Computed values

intermetallic Ag3In [I4/mmm, tetragonal] was studied in v2-sregTM, where its near-Fermi-level density of states (DOS, window half-width ≈ 0.2 eV) equals 0.317 states/eV per atom and its average Fermi velocity equals 11.59 10⁵ m/s.

Within PBEsol+D3, In5SnSb3Te [P1] (remark: doubtful: it includes the strain energy of another functional's geometry) is found to have a formation energy of -0.1 eV atom⁻¹.

Within r2SCAN, the (010) intermetallic Fe2Pt3 surface [Fdd2, orthorhombic] (slab thickness = 9.7 Å) (remark: doubtful: the cells may differ in a second way, such as a distortion that only some of them made, so their differences needn't come from the stated change) is found to have a net magnetic moment μ of 1.5 μB per atom.

Within MACE-MPA-0 (machine-learned potential), intermetallic Mg4ScZn5 [P4/mmm, tetragonal] (remark: without LO-TO splitting) is found to have a highest optical phonon frequency at Γ of 201 cm^-1.

the (11-20) intermetallic CoCu3Al6 surface [P3m1, trigonal] (slab thickness = 4.1 Å) was studied in WC, where its near-Fermi-level density of states (DOS, window half-width ≈ 0.2 eV) equals 0.540 states/eV per atom.

A neutral Hf-site vacancy in ordered Hf0.5Ti0.5O2 [Pnc2, orthorhombic] (24 atoms per supercell) was studied in r²SCAN+SOC, where its total spin moment ms of the cell equals 3.999 Bohr magnetons, its maximum local spin moment equals 0.644 Bohr magnetons and its magnitude of the largest atomic orbital magnetic moment equals 0.003 Bohr magnetons.

CdHgMgO3 [Cc] was studied in HSE12 (remark: doubtful: it includes the strain energy of another functional's geometry), where its energy of mixing ΔE_mix (reference states: Hg2MgO3 and Cd2MgO3, both in space group Cmc21) equals -2.595 meV per atom.

Within r2SCAN, C incorporated on the S sublattice (3-fold site) in Chevrel-phase KMo6S8 (1 of 16 replaced) is found to have a near-Fermi-level density of states (DOS, window half-width ≈ 0.4 eV) of 0.474 states/eV per atom.

Within HSE06, a neutral In-site vacancy (site 2 of 3) in As4 In6 N1 P1 [C2, monoclinic] (36 atoms per supercell) is found to have a calculated electronic gap between occupied and empty levels of 0.000 eV.

The (100) surface of Hf2Ni2Sn [P42/mnm] (3.5 Å film) was studied in SevenNet-l3i5 (machine-learned potential), where its surface energy per unit area equals 1.4 J m-2.

C incorporated on the N sublattice (site 2 of 6) in scandium aluminum nitride ScAl2N3 [Cm, monoclinic] (dopant: C, 16.7%) was studied in PBEsol, where its calculated electronic gap between occupied and empty levels equals 0.000 eV.

the tungsten titanium oxide WTiO4 [P21212, orthorhombic] was studied in MACE-MPA-0 (machine-learned potential), where its lowest q = 0 optical phonon frequency ν_opt (minus sign if imaginary) equals -36.61 cm^-1.